Simulation summary

PdLaGeN (space group P4/nmm) | PBEsol+DMFT | computed electronic band gap: 0.00 eV
TiZr2S3Se3 (space group Cm), freestanding sheet, 1-layer-thick film | HSE06+D3 | computed minimum direct band gap: 1.079 eV
Si5GeC2Sn2 (space group Cm) | DFT (r2SCAN) | theoretical density: 4.282 g/cm^3 | average nearest-neighbor distance ⟨dNN⟩: 2.094 Å | lattice parameter a: 12.34 Å | b-axis length: 3.745 Å | c-axis length: 9.092 Å | cell angle beta (conventional cell): 118.9 degrees
TaNbS4 (space group I41md) | DFT (LDA) (remark: doubtful: it includes the strain energy of another functional's geometry) | NbS2–TaS2 mixing energy (P42/mnm endmembers as reference): -2.801 meV per atom
CsTl4I5 (space group Immm) | PET-OMat-S (machine-learned potential) | bulk modulus B0: 12 GPa
Y8Ge5S (space group I-4), As substituting for Ge (site 2 of 2), 1 in 10 | DFT-PBEsol | DOS within ~0.4 eV of EF: 0.676 states/eV per atom
Al4Cu2Co (110) surface (space group C2/m), film thickness 7.9 Å | BEEF-vdW | work function Φ: 4.45 eV
trigonal dititanium carbide (space group R-3m) | hybrid DFT (HSE06) | DOS within ~0.4 eV of EF: 0.488 states/eV per atom
AuSc5Mg4 (space group P4/mmm), neutral Sc monovacancy (site 1 of 3), 40 atoms per supercell, pure elements as reference | r2SCAN+SOC | E_f: 1.65 eV
Hf5Zn (space group Cmmm), (010) surface, 19.4 Å film | EV93 | DOS within ~0.2 eV of EF: 1.190 states/eV per atom
Cu3Ag (001) surface (space group Imma), film thickness 14.8 Å | SevenNet-0 (machine-learned potential) | surface energy γ: 0.85 J/m^2
AlZr3N (110) surface (space group Cmcm), film thickness 9.6 Å | DFT (r2SCAN) | DOS within ~0.2 eV of EF: 0.799 states/eV per atom
BiScSe (110) surface (space group P4/nmm), film thickness 5.4 Å | DFT-PBEsol | computed electronic band gap: 0.00 eV
FeNbScGe2 (space group C2/m) | HISS+SOC | computed electronic band gap: 0.00 eV
Al6Fe (space group Cmcm), Ga replacing Fe, 1/4 substitution | DFT (r2SCAN) | DOS within ~0.4 eV of EF: 0.404 states/eV per atom
ScTeSe4 (space group C2/m), freestanding sheet, 1-layer-thick film | r2SCAN+D3(BJ) | formation enthalpy: -0.64 eV atom⁻¹
Ta6Hf2SiGe3 (space group C2) | r2SCAN-L | DOS within ~0.4 eV of EF: 0.557 states/eV per atom
L10 NiFe (space group P4/mmm), Ag substituting for Fe, 1 in 16 | DFT (r2SCAN) | DOS within ~0.4 eV of EF: 0.629 states/eV per atom | spin polarization P close to the Fermi level: -58.52 % | total spin moment per cell: 53.98 μ_B | largest on-site spin moment: 3.040 μ_B
GaCuPdIr (110) surface (space group F-43m), film thickness 4.2 Å | DFT-PBEsol | DOS within ~0.2 eV of EF: 0.868 states/eV per atom
beta-Si3N4 (space group P63/m), Ir substituting for Si, 1 in 18 | DFT-PBEsol | computed electronic gap between occupied and empty levels: 0.364 eV
MoNb2TaAs8 (space group Pm) | PET-OMat-S (machine-learned potential) | polycrystalline transverse sound velocity: 3.115 km/s | θD from the mean sound velocity: 390.5 K
HgSbTeI (010) surface (space group Cm), film thickness 10.6 Å | revTPSS | E_vac − E_CBM: 3.99 eV
AgYLaMg (110) surface (space group P4mm), film thickness 5.3 Å | DFT (r2SCAN) | DOS within ~0.2 eV of EF: 0.857 states/eV per atom
TiHf3S8 (space group R-3m), Nb replacing Hf, 1/12 substitution | DD-r2SCANH | computed max. energy gap near EF: 0.576 eV | total spin moment per cell: 1 μ_B | largest on-site spin moment: 0.349 μ_B
Mg2Ni3O8 (space group C2/m), S substituting for O (next to 1 Mg and 2 Ni), 1 in 16 | DFT-PBEsol | total spin moment per cell: 0.003 μ_B | largest on-site spin moment: 0.446 μ_B
Al4InP4As (space group Imm2) | DFT (r2SCAN) (remark: doubtful) | directional harmonic mean hole mass ⟨1/mh*⟩⁻¹: 0.368 m_e
Co3Cr (space group P63/mmc) | DFT-PBEsol (remark: doubtful) | lattice parameter a: 4.904 Å | c-axis length: 3.908 Å | theoretical density: 9.335 g/cm^3 | average nearest-neighbor distance ⟨dNN⟩: 2.412 Å | minimum distance between any two atoms: 2.410 Å
Ti6HfSiC4 (space group P-6m2), Zr replacing Ti (site 2 of 3), 1/24 substitution | PET-OMAD-S (machine-learned potential) | substitution energy E_sub: 0.31 eV
Ba2CN2Br2 (space group C2/m) | PET-OMat-S (machine-learned potential) | bulk modulus B0: 30 GPa
InGaBP3 (space group Cm) | DFT (r2SCAN) | cell volume per atom: 18.6 Å3/atom
Sr4Pd3AuZn4 (space group Pm) | DFT (r2SCAN) | theoretical density: 6.914 g/cm^3 | average nearest-neighbor distance ⟨dNN⟩: 2.836 Å | lattice parameter a: 7.527 Å | b-axis length: 4.580 Å | c-axis length: 7.860 Å | cell angle beta (conventional cell): 90.07 degrees
tantalum diarsenide (space group C2/m), Zr replacing Ta, x_Zr = 16.7% | hybrid DFT (HSE06) | computed electronic gap between occupied and empty levels: 0.000 eV